Computed values

We ran r²SCAN ΔSCF on r²SCAN+rVV10 geometries on a surface Ru atom (bonded to 9 Ru, and to Si and Cl of the adsorbate; 0.2 Å above the adsorbate-free surface's top heavy atom; one of 3 alike) beside reacted Si2Cl6 (split into ClSi (on Ru), 3 × Cl (on Ru) and Cl2Si (on Ru)) on bare Ru(0001) (coverage 0.99 per nm²) (remark: its lab check passed, but had no case like this; other products may be lower) and found that its core-level Ru 3d5/2 binding energy (from the Fermi level, calibrated to one measured line) is 279.72 eV, its core-level Ru 3d5/2 binding-energy shift (relative to the substrate's own line) is -0.28 eV, its initial-state part of the Ru 3d5/2 shift (relative to the substrate's own line) is -0.25 eV and its final-state (screening) part of the Ru 3d5/2 shift (relative to the substrate's own line) is -0.03 eV.